Calculated properties

RPBE//rev-vdW-DF2 run on loss of one H atom from adsorbed Ru(CH2CHCH2) to the Ru(0001) surface, leaving Ru(CH2CHCH)* and H* (remark: this method puts whole depositions too far uphill) finished: reaction energy (each species adsorbed separately) = 0.26 eV
RPBE//rev-vdW-DF2 run on the reaction CH3NC* → CH2NC* + H* on Mo(110) (remark: not checked against measurements) finished: reaction energy (each species adsorbed separately) = 0.19 eV